First-principles data

Lu4SiGe3O14 (R-3m) was studied in DFT (r2SCAN), where its formation energy per atom equals -2.97 eV atom⁻¹.